{"formula": "orthorhombic CdCuTe3Zn", "sg": "Imm2", "xc": "DFT-PBEsol", "cell volume per atom [Å^3/atom]": 28.5}
{"formula": "tetragonal B2Cr5P", "sg": "I4/mcm", "xc": "DFT-PBE", "heat of formation [eV/atom]": -0.48}
{"formula": "Ge2SiC", "sg": "P-6m2", "case": "at 4 GPa", "xc": "PBE0", "computed electronic band gap [eV]": 0.00}
{"formula": "rutile TiO2", "sg": "P42/mnm", "case": "+1% biaxial strain in the (001) plane, other dimensions held", "xc": "DFT-r2SCAN", "⟨dNN⟩ [Å]": 1.953, "minimum first-shell coordination distance d_min of O [Å]": 1.953, "longest O–neighbour distance in the first coordination sphere [Å]": 2.005}
{"formula": "Sn3SSe5", "sg": "P3m1", "case": "+1% biaxial strain in the (0001) plane", "xc": "SevenNet-0+D3(BJ) (machine-learned potential)", "strain energy Es [meV/atom]": 1.431, "direction-averaged in-plane stress σip (positive for tension) [GPa]": 0.943}
{"formula": "hexagonal HfN2V", "sg": "P-6m2", "xc": "DFT-PBE", "remark": "doubtful", "mean Fermi velocity ⟨vF⟩ [10⁵ m/s]": 3.297}
{"formula": "hexagonal C2HfSi", "sg": "P6_3mc", "case": "+0.8% (0001) biaxial strain", "xc": "HSE06@PBE", "computed minimum direct band gap [eV]": 1.931}
{"formula": "corundum-type indium oxide", "xc": "DFT-PBE", "remark": "doubtful: it includes the strain energy of another functional's geometry", "total-energy difference E − E_Ia-3 [meV/atom]": 29.44}